Calculated properties

Q: What does GGA-PBEsol give for InZnGe in P4/nmm (remark: doubtful)?
A: The D(E) averaged from about 0.2 eV below to about 0.2 eV above EF is 0.339 states/eV per atom.

Task: estimate the r²SCAN result for AgSbS in Pmn21.
Answer: D(E) averaged from about 0.2 eV below to about 0.2 eV above EF 0.302 states/eV per atom, shear modulus (VRH average) 14.62 GPa, E_VRH 40.33 GPa, Poisson's ratio from the Hill-averaged bulk and shear moduli 0.379, aggregate compressional wave velocity VP 3.482 km/s and aggregate shear-wave velocity VS 1.538 km/s

Task: estimate the GGA-PBEsol result for Ta6O in C2/m (at 10 GPa).
Answer: D(E) averaged from about 0.2 eV below to about 0.2 eV above EF 0.504 states/eV per atom

Task: estimate the HISS result for ZnAgAu2 in P4/mmm (under an applied pressure of 4 GPa).
Answer: D(E) averaged from about 0.2 eV below to about 0.2 eV above EF 0.234 states/eV per atom and average Fermi velocity 11.72 10⁵ m/s

Q: What does r2SCAN+SOC give for WVTi2N2 in P4mm?
A: The D(E) averaged from about 0.2 eV below to about 0.2 eV above EF is 0.605 states/eV per atom.

Q: What does GGA-PBEsol give for Al2Ru in Pmmm?
A: The D(E) averaged from about 0.2 eV below to about 0.2 eV above EF is 0.190 states/eV per atom, the isotropically averaged Drude plasma energy is 3.726 eV, the ωp (basal plane) is 4.116 eV, the ωp ∥ c is 2.788 eV, the orientation-averaged ρλ product is 23.53 10⁻¹⁶ Ω m² and the basal-plane ρλ is 19.09 10⁻¹⁶ Ω m².

Q: What does HSE12s give for CuZn2Ge in Pmm2?
A: The D(E) averaged from about 0.2 eV below to about 0.2 eV above EF is 0.232 states/eV per atom and the average Fermi velocity is 10.62 10⁵ m/s.

Task: estimate the HISS result for InNiY2 in P4/mmm.
Answer: D(E) averaged from about 0.2 eV below to about 0.2 eV above EF 0.372 states/eV per atom

Q: What does TM give for Y3Ni2CuAl3 in P-62m?
A: The D(E) averaged from about 0.2 eV below to about 0.2 eV above EF is 0.680 states/eV per atom.

Q: What does MS-B86bl give for PdHf in P4/nmm?
A: The D(E) averaged from about 0.2 eV below to about 0.2 eV above EF is 0.863 states/eV per atom.

Task: estimate the LDA result for Co2C in Pnnm (+2.4% [100] uniaxial strain).
Answer: D(E) averaged from about 0.2 eV below to about 0.2 eV above EF 1.019 states/eV per atom

Task: estimate the LDA result for Al2CuZnPd4 in Cmmm.
Answer: D(E) averaged from about 0.2 eV below to about 0.2 eV above EF 0.301 states/eV per atom

Task: estimate the HSE result for CoNi6Sb in P-6m2.
Answer: D(E) averaged from about 0.2 eV below to about 0.2 eV above EF 0.398 states/eV per atom, spin polarization around the Fermi energy -36.72 % and largest local spin magnetic moment μ_spin 2.240 μB

Task: estimate the LDA result for AlCu in I41/amd.
Answer: D(E) averaged from about 0.2 eV below to about 0.2 eV above EF 0.351 states/eV per atom and average Fermi velocity 8.966 10⁵ m/s

Q: What does HSE give for WNbVC3 in I4mm (ε = +1.5% along [100], all other strain components zero)?
A: The D(E) averaged from about 0.2 eV below to about 0.2 eV above EF is 0.356 states/eV per atom, the strain energy per atom is 4.676 meV per atom and the uniaxial stress (+ tensile, − compressive) is 9.553 GPa.

Q: What does LDA give for Zr3Co in Cmcm (+1.5% shear strain between [010] and [001])?
A: The D(E) averaged from about 0.2 eV below to about 0.2 eV above EF is 1.228 states/eV per atom.